Computed values

At the r2SCAN level, hexagonal Zr4P3Te (space group No. 194) shows a volume per atom of 20.0 Å³ per atom.
At the r2SCAN level, orthorhombic UReB4 (space group No. 65) shows a max. atomic moment of 1.32 Bohr magnetons, a Js of 0.00 T, an absolute value of the spin polarization at EF of 0.0 % and a lowest energy among non-FM spin configurations, referenced to FM of -19 meV per magnetic atom.
At the HSE06 level, rhombohedral BaSrO2 (space group No. 166) shows a volume per atom of 19.1 Å³ per atom.
According to r2SCAN, monoclinic CuC4N3 (space group No. 9) has a volume per atom of 20.7 Å³ per atom.
According to r2SCAN, pyrochlore lutetium digermanate (space group No. 227) has a clamped-ion dielectric permittivity ε(∞) of 4.10, a lowest optical phonon frequency ω_opt(Γ) of 52 1/cm, a maximum zone-center phonon frequency with LO-TO splitting of 784 1/cm and a mean polar phonon frequency of 171 1/cm.
According to r2SCAN, orthorhombic Be3Si2B2O10 (space group No. 60) has a crystallographic density Dx of 2.85 g cm⁻³, a signed distance to the hull of all other phases (positive above) of 75 meV/atom and a cohesive energy of the solid of 6.42 eV per atom.
At the r2SCAN level, orthorhombic SrYCuSe3 (space group No. 63) shows an electron effective mass of 0.63 m_e.
At the G₀W₀@r²SCAN (with r²SCAN's spin-orbit coupling added) level, vacancy-ordered double perovskite cesium hexaiodotellurate(IV) shows a theoretical direct bandgap Eg,dir (G0W0 with SOC) of 2.48 eV and a theoretical offset of the smallest direct gap above the band gap in G0W0 with SOC of 0.46 eV.
According to HSE06, hexagonal MgInP3O9 (space group No. 188) has a theoretical electronic band gap of 4.25 eV.
At the r2SCAN level, triclinic AuSb8 (space group No. 2) (wavelength: 633, thickness: 10) shows a minimum ħω_p over polarizations of 2.02 eV, a ratio of the two largest principal plasma energies (smaller/larger) of 0.45, a reflectance at 633 nm of 70 %, a plasmonic FOM (−Re ε/Im ε) at 633 nm of 0.15, a L* value of 88 and an a* value of 0.00.
At the r2SCAN level, cubic TlTaO3 (space group No. 221) shows a B0 of 209 GPa.
At the r2SCAN level, BiInSe (space group R-3m) shows a volume per atom of 34.3 Å³ per atom.
At the r²SCAN+rVV10 level, tetragonal Li2AuBi2 (space group No. 141) shows a width of the hyperbolic energy window of 0.00 eV, a CIE 1976 a,b chroma of 5, a L* value of 73, an a* value of 5, a color coordinate b* of -2 and a minimum ħω_p over polarizations of 2.80 eV.
At the PBEsol level, tetragonal Ca3Al8B12 (space group No. 123) shows a volume per atom of 13.3 Å³ per atom.
At the a learned potential, quasi-harmonic to first order, on a structure that the potential relaxed and DFT didn't level, orthorhombic SmSnGe (space group No. 63) shows a direction-averaged linear CTE at 300 K (MLIP) of 13.4 ppm/K, a mean linear thermal expansion coefficient from 300 to 1000 K predicted by a machine-learning potential of 13.7 ppm/K, a mean Grüneisen constant at 300 K using a machine-learned force field of 1.55, a thermal pressure coefficient at 300 K from a machine-learning potential of 2.57 MPa/K, an αa(300 K) from a machine-learned interatomic potential of 12.1 ppm/K and a MLIP-predicted axial thermal expansion coefficient αb at 300 K of 15.9 ppm/K.
According to r2SCAN, Pa3As4 (space group I-43d) has an enthalpy of formation of -1.18 eV per atom.
According to HSE06, orthorhombic PbZn2PI3 (space group No. 38) has a theoretical min. direct gap of 2.15 eV.
At the a calculation of effective masses (r²SCAN on HSE06's structure, without spin-orbit coupling) level, monoclinic ZnSiSbAs (space group No. 9) shows a mh* along the lightest direction of 0.16 m_e, a highest hole effective mass in any crystal direction of 0.45 m_e, a splitting between the top two valence bands at the VBM of 0.18 eV, a closest approach in energy of the next band to the lowest conduction band in the vicinity of the CBM of 0.00 eV, a smallest energy separation to the next band among states near the valence band maximum of 0.11 eV and an energy of the lowest opposite-spin conduction state above the conduction band minimum of 0.00 eV.
At the r2SCAN level, BaPd4Ge12 (space group Im-3) shows a volume per atom of 19.5 Å³ per atom.
At the r2SCAN level, Li2Si3B2O10 (space group P3121) shows a strongest IR peak position (770–1250 cm⁻¹) of 979 1/cm, a fraction of the full-spectrum IR intensity in the strongest line between 770 and 1250 cm⁻¹ of 22 %, an integrated intensity of the strongest infrared band in the 770–1250 cm⁻¹ region of 3304 km/mol per formula unit and a total IR intensity per unit volume between 770 and 1250 cm⁻¹ of 64.26 km/mol per Å³.
According to r2SCAN, orthorhombic Li2SiS3 (space group No. 44) has a TD-DFT reflectivity R at λ = 58.4 nm of 7.9 %, a TD-DFT reflectivity R at λ = 30.4 nm of 0.17 %, an absorption length at 58.4 nm (TDDFT) of 22.4 nm, an absorption length at 30.4 nm (TDDFT) of 405.8 nm and a 1/e absorption depth at 30.4 nm normalised to that at 58.4 nm of 18.1.
At the r2SCAN level, orthorhombic La2Rh2Au (space group No. 65) shows a magnetic moment per atom of 0.00 Bohr magnetons per atom.
According to r2SCAN, Ca2ZnGa3 (space group P6/mmm) has a width of the hyperbolic energy window of 0.35 eV, a CIE 1976 a,b chroma of 17, a L* value of 86, an a* value of -2, a color coordinate b* of 17 and a minimum ħω_p over polarizations of 3.28 eV.
At the PBEsol, Reuss's bound at 300 K level, cubic PaScOs2 (space group No. 225) shows a Reuss-averaged bulk modulus at 300 K (PBEsol) of 181 GPa.